At the DFT-r2SCAN level, a Mg substitutional on B (MgB) in c-BN (most stable geometry for each charge state) (remark: not checked against measurements) shows an Ω_rel for q = +1 with EF at the valence-band maximum of 10.1 Å^3, a V_rel (q = +1, EF = CBM) of 10.6 Å^3, a lowest (most negative or least positive) strain derivative of the formation energy among defect orientations, (001) biaxial tension, charge state +1, Fermi level at the valence band maximum of -412 meV/%, a (dE_f/dε_∥)_max over orientations, (001) biaxial strain, tension positive, q = +1, EF = E_VBM of -375 meV/%, a lowest slope of formation energy vs. tensile strain among defect orientations, uniaxial stress along [110], charge +1, Fermi level at the valence band maximum of -230 meV/% and a maximum strain derivative of the defect formation energy over orientations, uniaxial tension along [110], charge state +1, Fermi level at the VBM of -188 meV/%. At the RPBE level, a normal Ga-O bond in the near-interface region of Al2SiO5 on GaN(0001) (0.1 Å into the amorphous Al2SiO5 from interface 1, the Ga face, (0001), of GaN against Al2SiO5, total charge 0, reaction: Ga-O + H2 → Ga-H + H-O) (remark: one path at one site in one model; the products have a lower arrangement; not checked against measurements) shows a final-state energy relative to the isolated neutral site and gas-phase H2 of 2.44 eV. At the PBEsol on HSE06 geometries level, a F substitutional on O neighboring a F substitutional on O (FO–FO) in m-ZrO2 (charge +1, spin 1/2, on the O site with 3 Zr at a mean 2.09 Å and the O site with 3 Zr at a mean 2.09 Å, about C1 symmetry, nucleus: O with 4 Zr at 2.16 to 2.26 Å, 3.91 Å from the atom with the most spin) shows a ¹⁷O Fermi contact term of 0.08 MHz, an A_dip(¹⁷O) (A∥ = A_iso + 2A_dip) of -2.83 MHz, a quadrupolar coupling constant χ of oxygen-17 of -0.51 MHz and a net spin within the atom's Voronoi cell of 0.030 electrons. According to ωB97X-D3(BJ), the gas-phase reaction WOClI3 + HI → WOI4 + HCl has a reacting W-Cl bond length in reactant 1 of 2.28 Å, a MBO of the reacting W–Cl bond in reactant 1 of 1.09, a Hirshfeld stockholder charge of the first reactant's tungsten atom of 0.53 e, a H–I bond length (reacting bond, second reactant) of 1.61 Å and a H-I Mayer BO (reacting bond, reactant 2) of 0.99. According to DFT-r2SCAN, an In atom (bonded to 5 O; to 6 O without the defect; 2.26 Å from the defect) at an O vacancy (charge +2; the missing O was bonded to 1 In and 3 Zn; nearest metals Zn at 2.2 Å, In at 2.3 Å, Zn at 2.3 Å, Zn at 2.5 Å and Zn at 3.3 Å) in amorphous oxide of In and Zn in the atomic ratio 1:5 (remark: such values missed their lab check, which had only other elements; a learned potential made the glass) has a ¹¹⁵In NQCC (C_Q) of 298 MHz and an EFG asymmetry parameter η of 0.71. At the RPBE level, diffusion of the interstitial H along the coincidence interface of C54 TiSi2(001) with N-terminated wurtzite AlN(000-1) (AlN strained 2.5% and 1.9% to fit a 4:9 ratio of surface cells at 0.1° rotation, in the setting with a shortest and c longest) (remark: the same calculation in r2SCAN missed its lab check; an idealized interface; some host atoms leave their sites in the lowest form) shows a migration barrier Em, [110] direction of 0.87 eV, an in-plane diffusion barrier normal to [110] of 0.92 eV, an excess migration barrier over bulk for the easiest direction of 0.49 eV and a migration barrier in the easiest direction minus the bulk's, plus the segregation energy of -0.26 eV. According to rev-vdW-DF2, RuCp2 adsorbed on bare θ-TaN(0001), ending in Ta (coverage 1.12 per nm², intact) (remark: the same calculation in r2SCAN+rVV10 missed its lab check; partly dissociated, with a bond stretched by over 18%; the surface is metastable, as it has a lower form) has an energy of adsorption, negative when adsorption is favorable of -5.09 eV. According to HSE06 on r²SCAN geometries, an O atom (bonded to 4 Zn; 2.56 Å from the defect) at an O vacancy holding two H (charge 0; as two H on metals; the missing O was bonded to 1 Ga and 3 Zn; nearest metals Ga at 1.6 Å, Zn at 2.1 Å, Zn at 2.2 Å, Zn at 3.0 Å and Zn at 3.5 Å) in amorphous oxide of Ga and Zn in the atomic ratio 1:5 (remark: such values missed their lab check; a learned potential made the glass; includes a lasting rearrangement of the glass) has a ¹⁷O NMR quadrupolar coupling parameter C_Q of -2.27 MHz.